{"formula": "Ti2MnPd3Cd2", "sg": "Fmmm", "xc": "PBEsol", "remark": "doubtful", "density [g/cm³]": 9.230, "mean distance to the nearest neighbour [Å]": 2.699, "lattice constant a [Å]": 6.357, "lattice constant b [Å]": 8.728, "lattice constant c [Å]": 9.011, "mean distance from Mn to its 12 nearest neighbours [Å]": 2.864}
{"formula": "Ca2AuO2Br", "sg": "R-3m", "xc": "MACE-MPA-0 (machine-learned potential)", "lowest optical phonon at the zone centre (negative if imaginary) [cm⁻¹]": 61.11}